First-principles data

compound, space group, system, functional, remark, result
TlHfS2Cl, P2_1/m, -, revTPSS, doubtful, conduction-band effective mass 0.84 m_0
intermetallic La3Cu3Bi4, I-43d, "As_Bi center, 1 in every 16 substituted", HSE06, -, calculated largest spacing between adjacent energy levels near the Fermi level 0.545 eV; calculated HOMO-LUMO energy gap ΔE_HL 0.545 eV
intermetallic Mg2Au3Ag4, C2/m, -, HLE17, -, electronic density of states near the Fermi level (within about 0.2 eV) 0.238 states/eV per atom
Ca6Sc2N2BiSb3, C2, -, GAM, -, electronic density of states near the Fermi level (within about 0.4 eV) 0.130 states/eV per atom; mixing enthalpy with respect to Immm Ca3ScNSb2 and Immm Ca3ScNBi2 2.508 meV per atom
Y2Ni3B6, Cmmm, "(010) surface, 8.6 Å film", SevenNet-l3i5 (machine-learned potential), -, specific surface energy 2.57 J/m2
intermetallic Hf2Pd, Fd-3m, "Pd_Hf⁰ center (14-fold site), 24-atom supercell, Hf-rich conditions", SOGGA, doubtful: it includes the strain energy of another functional's geometry, E_form 1.11 eV
Fe15Pd, Pm-3m, "neutral H interstitial, 32-atom cell, Fe-rich", r²SCAN, -, E_form 0.11 eV
ordered Sn0.75Ge0.25O2, C222, "In_Sn center (site 2 of 2), 1 in every 9 substituted", HSE06, -, calculated largest spacing between adjacent energy levels near the Fermi level 2.790 eV; calculated HOMO-LUMO energy gap ΔE_HL 0.195 eV; total spin moment per cell 1 μB; maximum site-projected spin moment 0.209 μB
ordered Sr0.5Ca0.5Pt4B, P6/mmm, "C_B center, 25% C doping", LDA, -, electronic density of states near the Fermi level (within about 0.4 eV) 0.494 states/eV per atom
RhAg2F8 (rhodium silver fluoride), C2/m, -, PBEsol, -, longitudinal sound speed in the polycrystalline material 3.153 km s⁻¹; transverse wave speed c_T in a polycrystalline solid 1.441 km s⁻¹; Debye temperature derived from elastic moduli 199.6 K
AgAuPdSn, F-43m, "(110) surface, 4.6 Å film", PBEsol, -, E_vac − E_F 4.51 eV
MgAgZn2Se4 (magnesium silver zinc selenide), I-42m, "Hg_Zn center, 1 in every 8 substituted", PBEsol, -, electronic density of states near the Fermi level (within about 0.4 eV) 0.502 states/eV per atom
ordered Hf0.5Ti0.5Se2, P2/m, "Ta_Ti center, 1 in every 4 substituted", LDA, -, electronic density of states near the Fermi level (within about 0.4 eV) 0.365 states/eV per atom
ZrI2Cl, Amm2, -, r²SCAN+D3(BJ)-ATM, -, E_f -1.62 eV per atom
Mg3Sc9O2, P-3m1, "Cu substituting for Mg (site 2 of 2), 1 in 6", r²SCAN, -, electronic density of states near the Fermi level (within about 0.4 eV) 0.844 states/eV per atom
cubic CdS, F-43m, "Ge_S center, 1 in every 16 substituted", LDA, -, total spin moment per cell 1.996 μB; maximum site-projected spin moment 0.436 μB
Na2CdGeO4, I-4, -, OFR2, doubtful: it includes the strain energy of another functional's geometry, E_f -1.63 eV per atom
BaAsF, Cmcm, "(001) surface, 8.7 Å film", vdW-DF, doubtful: it includes the strain energy of another functional's geometry, specific surface energy 0.51 J/m2
WB (tungsten boride), C2/c, "In_W center, 1 in every 14 substituted", rev-vdW-DF2, -, electronic density of states near the Fermi level (within about 0.4 eV) 0.383 states/eV per atom
Al2SiS, I-42d, "(110) surface, 3.9 Å film", r²SCAN+D4, -, ionisation energy 5.42 eV
Na2Tl3Br5 (sodium thallium bromide), -, "(100) thin film, ~13 Å thick, indexed on the ordered crystal's axes, outermost Tl replaced by Ag", r²SCAN, -, calculated E_g (direct) 3.261 eV
ordered InP0.5As0.5, P3m1, "V_As⁰ center (site 3 of 4), 48-atom cell, chemical potentials of the pure elements", TM, doubtful: it includes the strain energy of another functional's geometry, E_form 2.53 eV
intermetallic RhCo4 (101) surface, I4/mmm, thickness t = 10.1 Å, PBEsol, -, electronic density of states near the Fermi level (within about 0.2 eV) 1.371 states/eV per atom; spin polarization near the Fermi level -47.57 %; maximum site-projected spin moment 1.891 μB
In2Sb4Te9, Cm, -, MACE-MPA-0+D3(BJ) (machine-learned potential), -, Voigt–Reuss–Hill shear modulus 14.03 GPa; E_Hill 36.96 GPa; Poisson's ratio ν_H in the Hill approximation 0.317